First-principles data

1. B1 F2 O3 P1 [Cc]: r2SCAN meta-GGA volumetric mass density 2.66 g/cc, energy relative to competing phases -10 meV atom⁻¹, atomization energy per atom 5.47 eV/atom
2. Au1 In1 Si1 Te4 [I-4]: r2SCAN meta-GGA volumetric mass density 6.07 g/cc, energy relative to competing phases 40 meV atom⁻¹, atomization energy per atom 3.01 eV/atom